| compound | space group | method | electron effective mass m* [mₑ] |
|---|---|---|---|
| Ba2SbAsO7 | Imma | GGA-PBEsol | 0.32 |